Simulation summary

formula  symmetry  functional  result
Zn4SSePoTe  I-4  TASK  hole mass (harmonic mean over directions) 0.277 m_e
BeHg4S5  I-4  r²SCAN  hole mass (harmonic mean over directions) 0.224 m_e
Ag3InTiSe4  P-43m  HSE06  hole mass (harmonic mean over directions) 0.635 m_e
TlHgInBr6  P312  r²SCAN  hole mass (harmonic mean over directions) 0.824 m_e; shear modulus (Hill average) 4.72 GPa; Young's modulus (Hill average) 12.97 GPa; elastic constant C11 33.70 GPa; elastic constant C12 21.12 GPa; elastic constant C13 12.99 GPa